DFT results

RPBE//r2SCAN+rVV10 gives the etch step (*N)SiCl3 + HCl(g) + H2O(g) → *NH + H2O(g) + SiCl4(g) (HCl breaking the last Si-N back bond, with H2O as the proton's relay; once the site has reacted with 2 HCl) on β-Si3N4(0001) with 6.0 Cl and 6.0 NH per nm² (1.50 nm² cell) (remark: not checked against measurements; includes the strain of a crowded layer) a total adsorption energy of the two co-adsorbed reactants (negative for exothermic adsorption) of 0.03 eV, a ΔE (separated reactants → separated products) of -1.97 eV, a reaction energy from separated reactants to adsorbed products of -1.90 eV and a ΔE for desorbing both volatile reaction products of -0.08 eV. RPBE//r2SCAN+rVV10 predicts that the etch step (*O)3Si(OH) + HF(g) + NH3(g) → (*O)2SiF(OH) + *OH + NH3(g) (HF breaking the Si-O back bond, with NH3 as the proton's relay) on amorphous SiO2 with a free OH density of 1.4 nm⁻² (Si site, reactant r(Si-O) = 1.62, 1.64, 1.64, 1.66 Å, rupture of the 1.66 Å bond, A_cell = 1.45 nm²) (remark: not checked against measurements; one patch of a glass that a learned potential made; one site of one small amorphous model; the surface is metastable, as it has a lower form) has a total adsorption energy of the two co-adsorbed reactants (negative for exothermic adsorption) of -1.15 eV, a ΔE (separated reactants → separated products) of -1.61 eV, an energy of the separated products relative to the separated reactants for the best site found of -1.67 eV, a reaction energy from separated reactants to adsorbed products of -2.02 eV and an energy required to desorb the volatile reaction product of 0.41 eV. r2SCAN+rVV10 gives the etch step (*Ge)2(*GeH)Ge(OH) + H2O(g) + H2O(g) → (*Ge)2Ge(OH)2 + *GeH2 + H2O(g) (H2O breaking the Ge-Ge dimer bond, with a second H2O as the proton's relay) on hydrogen-passivated Ge(100)-2×1 surface with one hydrogen atom on each dimer atom (computational cell spanning 1.28 nm² in the surface plane) (remark: not checked against measurements) a total adsorption energy of the two co-adsorbed reactants (negative for exothermic adsorption) of -0.98 eV, a ΔE (separated reactants → separated products) of -0.29 eV, a reaction energy from separated reactants to adsorbed products of -0.66 eV and an energy required to desorb the volatile reaction product of 0.37 eV.